Calculated properties

Compound & Symmetry & Theory & Net moment [μB per atom] \\
\hline
trigonal CaMg2I3Br3 & P31m & r²SCAN+rVV10 & 0.00 \\